Computed values

Calculations on a pair made of a substitutional N dopant and a H interstitial defect in Si (charge 0, C3v symmetry, atom: the defect's H, with 1 Si as neighbours) with r²SCAN yield a largest principal self-force constant with all other atoms frozen of 18.4 eV/Å², a self-force constant along the middle principal axis with the rest of the lattice frozen of 1.21 eV/Å², a smallest eigenvalue of the on-site force-constant matrix with all other atoms held fixed of 1.21 eV/Å² and an EZP(H) − EZP(D) in the harmonic approximation of 60 meV.
Calculations on Al on Si's site in alpha-quartz SiO2 [P3221] (charge -1, C2 symmetry, atom: the defect's Al, with 4 O as neighbours) with r²SCAN yield a largest principal self-force constant with all other atoms frozen of 33.5 eV/Å², a self-force constant along the middle principal axis with the rest of the lattice frozen of 31.0 eV/Å² and a smallest eigenvalue of the on-site force-constant matrix with all other atoms held fixed of 29.5 eV/Å².
With r²SCAN, we obtain for a pair made of an Al-on-Ga substitution and a F interstitial defect in GaN (charge +1, Cs symmetry, atom: the defect's Al, with 1 F and 3 N as neighbours) a largest principal self-force constant with all other atoms frozen of 26.3 eV/Å², a self-force constant along the middle principal axis with the rest of the lattice frozen of 25.2 eV/Å² and a smallest eigenvalue of the on-site force-constant matrix with all other atoms held fixed of 13.6 eV/Å².
Calculations on a pair made of an As-on-Si substitution and a Mg-on-Si substitution in 4H-SiC [#186] (4H polytype, charge +1, Cs symmetry, atom: the defect's Mg, with 4 C as neighbours) with r²SCAN yield a largest principal self-force constant with all other atoms frozen of 12.4 eV/Å², a self-force constant along the middle principal axis with the rest of the lattice frozen of 10.9 eV/Å² and a smallest eigenvalue of the on-site force-constant matrix with all other atoms held fixed of 9.83 eV/Å².